Computed values

formula	theory	remark	result
Fe (111) [Im3̄m] on K₂PdCl₆ (111) [Fm3̄m]	r2SCAN+rVV10	this method failed a lab check: work of separation	work of separation 1.84 J/m2
CuCrO₂ (11̄02) [R3̄m] on ZnIn₂Te₄ (100) [I4̄]	r2SCAN+rVV10	-	work of separation 0.295 J/m2; shortest distance across the interface 2.83 Å; interfacial dipole 0.0935 eV
AgAlS₂ (101) [I4̄2d] on InGaP₂ (100) [P4̄m2] [zincblende (110)]	r2SCAN+rVV10	-	work of separation 0.735 J/m2; shortest distance across the interface 2.40 Å; interfacial dipole 0.287 eV
AlAs (110) [F4̄3m] on MoSe₂ (0001) [P6₃/mmc], lattice match 2	r2SCAN+rVV10	-	work of separation 0.253 J/m2; shortest distance across the interface 3.56 Å; interfacial dipole -0.0389 eV
CuAu₃ (110) [Pm3̄m] on La₂O₃ (110) [Ia3̄]	r2SCAN+rVV10	this method failed a lab check: work of separation	work of separation 1.46 J/m2
Li (100) [Im3̄m] on NiAs (101̄1) [P6₃/mmc], lattice match 4	r2SCAN+rVV10	-	work of separation 2.20 J/m2; shortest distance across the interface 2.45 Å; work function of Li minus that of NiAs -1.93 eV
Al (110) [Fm3̄m] on AlB₂ (101̄1) [P6/mmm], lattice match 4	r2SCAN+rVV10	-	work of separation 1.73 J/m2; shortest distance across the interface 2.14 Å; work function of Al minus that of AlB₂ -0.364 eV
ScAs (100) [Fm3̄m] on Au (100) [Fm3̄m]	r2SCAN+rVV10	-	work of separation 1.65 J/m2; shortest distance across the interface 2.52 Å; work function of ScAs minus that of Au -0.791 eV
Rh (111) [Fm3̄m] on ZrTe₃ (001) [P2₁/m]	r2SCAN+rVV10	-	work of separation 1.90 J/m2; shortest distance across the interface 2.59 Å; work function of Rh minus that of ZrTe₃ 0.191 eV
P-3m1 Ta2C(01-11) on P-3m1 Ba5Nb4O15(0001)	r2SCAN+rVV10	this method failed a lab check: work of separation	work of separation 0.758 J/m2
Sn (100) deposited on wolframite-type MgWO₄ (010)	r2SCAN+rVV10	this method failed a lab check: a work of adhesion's change between two substrates	work of separation 0.380 J/m2; adhesion work (no more than twice the surface energy of the metal) 0.378 J/m2; Young–Dupré contact angle 111 degrees
I41/a SrMoO4(001) on Cmcm Ta3N5(110)	r2SCAN+rVV10	-	work of separation 0.985 J/m2; shortest distance across the interface 1.96 Å; interfacial dipole -0.731 eV